First-principles data

Compound & Case & Method & Remark & Result \\
\hline
the gas-phase dissociative ionization e⁻ + NiFCl → NiF⁺ + Cl + 2 e⁻ & - & B2GP-PLYP-D3(BJ)//ωB97X-D3(BJ) & not checked against measurements & thermodynamic threshold energy at 0 K 13.33 eV \\
reaction Ta(CH3)3Cl2(g) + 3/2 Si2H6(g) → TaSi2(s) + SiCl2(g) + 3 H2(g) + 3 CH4(g) & - & CCSD(T) with measured sublimation enthalpies and rev-vdW-DF2's formation energy of the solid & - & change in enthalpy on reaction, ΔH, at 298 K -3.23 eV \\
clean (110) facet of W & reaction HfCl4 → HfCl3* + Cl* at a full inhibitor layer of p-toluidine (bound by toluidine → C7H8N* + ½ H2; 2.0 per nm²), A = 1.48 nm² per cell & rev-vdW-DF2//r2SCAN+rVV10 & not checked against measurements; an unconfirmed saddle & E$_{TS}$ relative to the separated reactants -0.09 eV; energy barrier with respect to the adsorbed state 1.07 eV; ΔE$_{TS}$, inhibited minus uninhibited surface, each at its best site 2.53 eV \\
surface-hydroxylated m-HfO$_2$($\bar{1}$11) (2.3 OH_t and 2.3 OH_br per nm²) & C atom (in C13H17HfO; bonded to 3 H and C; one of 2 alike) of the adsorbed product of the step O-H* + Hf(MeCp)2Me(OMe) → O-Hf(MeCp)2(OMe)* + CH4, adsorbed at a surface density of 0.76 × 10¹⁴ per cm² & HSE06 ΔSCF on r2SCAN+rVV10 geometries & its lab check passed, but had no case like this; the product may have lower forms & C 1s BE (vs. E$_{vac}$ of the adsorbate-free surface, one-point calibration to experiment) 290.30 eV \\